DFT results

r²SCAN shifted to the HSE06 gap predicts that Tb(CH₃ON)₂(HCO₂)₃ (C2, No. 5) has a refractive index at 589 nm for light polarized at 24° to a of 1.59, a refractive index at 43° from [001] at a wavelength of 589 nm of 1.63 and a refractive index at 589 nm for light polarized along b of 1.63. r²SCAN+rVV10 gives TlCs₂I₄ (I4/mmm, No. 139) an atomic volume of 50.1 A^3/atom.